Within DFT-r2SCAN, MnCo$_{3}$Ni [R3m] is found to have a formation energy from the elements of 0.02 eV atom⁻¹.
Within DFT-PBEsol, Ca$_{3}$Cu$_{8}$ [Im-3m] is found to have a formation energy from the elements of -0.09 eV atom⁻¹.
Within PBE+D3(BJ), cadmium(II) selenide [P6$_{3}$/mmc] is found to have a formation energy from the elements of -0.46 eV atom⁻¹. When CdSe (α, P63mc) is measured, the formation enthalpy is -143.8 kJ/mol (298.15 K, second law evaluation, transpiration vapour pressure).
GdWC4 [#55] was studied in PBE+U, where its formation energy from the elements equals 0.39 eV atom⁻¹.
Within DFT-PBE, BaMgTi2O6 [R3m] is found to have a formation energy from the elements of -2.86 eV atom⁻¹.
Within MACE-MPA-0 (machine-learned potential), Ge$_{2}$Ga$_{2}$S$_{5}$ [P-3m1] (remark: doubtful: it includes the strain energy of another functional's geometry) is found to have a formation energy from the elements of -0.37 eV atom⁻¹.
Within DFT-PBEsol, perovskite thallium manganese trifluoride is found to have a formation energy from the elements of -2.09 eV atom⁻¹.
Within DFT (LDA), TaW$_{2}$MoS$_{8}$ [Pmm2] (remark: doubtful: it includes the strain energy of another functional's geometry) is found to have a formation energy from the elements of -1.09 eV atom⁻¹.
Within DFT-PBEsol, NaFeP$_{2}$S$_{7}$ [C2] (remark: doubtful: it includes the strain energy of another functional's geometry) is found to have a formation energy from the elements of -0.41 eV atom⁻¹.
Al$_{2}$AsSb [C222] was studied in DFT-PBEsol, where its formation energy from the elements equals -0.25 eV atom⁻¹.
Within SevenNet-0 (machine-learned potential), Sc2InGaO6 [P-3m1] is found to have a formation energy from the elements of -2.51 eV atom⁻¹.
TiNbSi$_{4}$ [I4/mmm] was studied in MACE-MPA-0 (machine-learned potential), where its formation energy from the elements equals -0.15 eV atom⁻¹.
GaVGe$_{2}$ [P3m1] was studied in DFT-PBE, where its formation energy from the elements equals 0.27 eV atom⁻¹.
Ga$_{5}$BN$_{4}$P$_{2}$ [P3m1] was studied in r²SCAN+rVV10 (remark: doubtful: it includes the strain energy of another functional's geometry), where its formation energy from the elements equals -0.48 eV atom⁻¹.
Within DFT (LDA), Zn4SnSiO8 [I-4] is found to have a formation energy from the elements of -1.97 eV atom⁻¹.
Ti$_{2}$AlSn [P6$_{3}$/mmc] was studied in rSCAN (remark: doubtful: it includes the strain energy of another functional's geometry), where its formation energy from the elements equals -0.17 eV atom⁻¹.
CaPbHf2O6 [P4/mmm] was studied in SevenNet-0 (machine-learned potential), where its formation energy from the elements equals -2.94 eV atom⁻¹.
Within DFT-r2SCAN, PdNiAuAg [Cm] (remark: doubtful: it includes the strain energy of another functional's geometry) is found to have a formation energy from the elements of 0.06 eV atom⁻¹.
Within r²SCAN+rVV10, Mo3ReSe8 [Pmm2] is found to have a formation energy from the elements of -0.60 eV atom⁻¹.
LiAgF$_{2}$ [Cm] was studied in SevenNet-0 (machine-learned potential), where its formation energy from the elements equals -1.90 eV atom⁻¹.
Pt2SSe3 [C2/m] was studied in PW91 (remark: doubtful: it includes the strain energy of another functional's geometry), where its formation energy from the elements equals -0.35 eV atom⁻¹.
Within SevenNet-0 (machine-learned potential), TaNbC2 [P-6] is found to have a formation energy from the elements of -0.16 eV atom⁻¹.
Si2CO6 [C222] was studied in PBEsol+D3 (remark: doubtful: it includes the strain energy of another functional's geometry), where its formation energy from the elements equals -2.06 eV atom⁻¹.
Within SevenNet-l3i5 (machine-learned potential), TaNbO4 [Cmmm] is found to have a formation energy from the elements of -2.51 eV atom⁻¹.